DFT results

r2SCAN with semicore states predicts that a-InGaZnO4 at a low density of 4.75 g/cm³ (defect-free) (remark: such values missed their lab check, which had only other elements; a learned potential made the glass) has a mean absolute ¹¹⁵In quadrupolar coupling constant C_Q averaged over 8 quenched samples of 244 MHz, an average magnitude of the ¹¹⁵In quadrupole coupling constant C_Q, lowest of 8 melt-quenched structures of 206 MHz, a largest site-averaged ¹¹⁵In C_Q magnitude among 8 quenched models of 293 MHz and a scatter (1σ) of the mean size of the quadrupole coupling C_Q of ¹¹⁵In (over 8 quenched samples) of 26 MHz.
HSE06 on r2SCAN geometries gives amorphous indium zinc oxide with an atomic In:Zn ratio of 1:1 (defect-free) (remark: such values missed their lab check, which had only other elements; a learned potential made the glass) a mean absolute ¹¹⁵In quadrupolar coupling constant C_Q averaged over 4 quenched samples of 213 MHz, an average magnitude of the ¹¹⁵In quadrupole coupling constant C_Q, lowest of 4 melt-quenched structures of 207 MHz, a largest site-averaged ¹¹⁵In C_Q magnitude among 4 quenched models of 216 MHz and a scatter (1σ) of the mean size of the quadrupole coupling C_Q of ¹¹⁵In (over 4 quenched samples) of 4 MHz.
LAK on r2SCAN geometries gives the 36 In atoms in amorphous indium gallium zinc oxide with an atomic ratio of In:Ga:Zn = 2:1:1 (defect-free, melt-quenched sample 6) (remark: such values missed their lab check, which had only other elements; a learned potential made the glass) an average absolute nuclear quadrupole coupling constant C_Q of ¹¹⁵In across all sites of 205 MHz, an average absolute ¹¹⁵In NQCC (C_Q) across the 14 sites bonded to 5 O atoms of 213 MHz and an average absolute ¹¹⁵In NQCC (C_Q) across the 21 sites bonded to 6 O atoms of 204 MHz.
r2SCAN gives the 40 In atoms in amorphous indium gallium zinc oxide with an atomic ratio of In:Ga:Zn = 5:1:3 (defect-free, melt-quenched sample 4) (remark: such values missed their lab check, which had only other elements; a learned potential made the glass) an average absolute nuclear quadrupole coupling constant C_Q of ¹¹⁵In across all sites of 207 MHz, an average absolute ¹¹⁵In NQCC (C_Q) across the 18 sites bonded to 5 O atoms of 229 MHz and an average absolute ¹¹⁵In NQCC (C_Q) across the 22 sites bonded to 6 O atoms of 190 MHz.
HSE06 on r2SCAN geometries predicts that amorphous indium gallium zinc oxide with an atomic ratio of In:Ga:Zn = 1:1:2 (defect-free) (remark: such values missed their lab check, which had only other elements; a learned potential made the glass) has a mean absolute ¹¹⁵In quadrupolar coupling constant C_Q averaged over 6 quenched samples of 220 MHz, an average magnitude of the ¹¹⁵In quadrupole coupling constant C_Q, lowest of 6 melt-quenched structures of 210 MHz, a largest site-averaged ¹¹⁵In C_Q magnitude among 6 quenched models of 237 MHz and a scatter (1σ) of the mean size of the quadrupole coupling C_Q of ¹¹⁵In (over 6 quenched samples) of 12 MHz.